Compound & Symmetry & System & Theory & Remark & Effective mass of electrons [mₑ] & experiment \\
\hline
TiPbSr₂O₆ & P4mm, tetragonal & - & DFT-PBEsol & - & 0.30 & - \\
Pb₂ScKO₆ & Amm2, orthorhombic & using the KScTi₂O₆ cell parameters & DFT-r2SCAN & - & 0.25 & - \\
SrAl2ZrO6 & P4/mmm & - & DFT-PBE & - & 0.61 & - \\
CLYC (CLYC) & - & ε_[110] = +2%, uniaxial & DFT-PBEsol & - & 1.26 & - \\
cubic cesium lead bromide & - & ε_[110] = +3%, uniaxial & DFT-r2SCAN & doubtful: the result may have an error that comes from the set-up or the analysis & 0.24 & - \\
rutile tin dioxide & - & shear strain of +2.25% between the [100] and [001] directions & DFT-PBEsol & - & 0.18 & unstrained SnO2 (P42/mnm): electron mass 0.3 m_e (density-of-states) \\
ordered Ga₀.₅Al₀.₅As & Cm, monoclinic & - & revPBE+D3 & - & 0.09 & - \\
ZrGeTe₄ & Cmc2₁, orthorhombic & - & DFT-PBE & - & 0.35 & - \\
K2TaSbO6 & P4/mmm & - & DFT-r2SCAN & - & 0.26 & - \\
ordered Cs₀.₅Rb₀.₅I & P4/mmm, tetragonal & - & AM05 & - & 0.31 & - \\
Zn₂RbBO₃H₂ & R32, rhombohedral & using the RbZn₂BO₃F₂ cell parameters & SCAN & - & 0.67 & - \\
rock salt barium oxide & - & - & DFT (LDA) & - & 0.46 & BaO (phase not stated): electron mass 0.86 m_e (500 to 700 K, polaron, Hall mobility) \\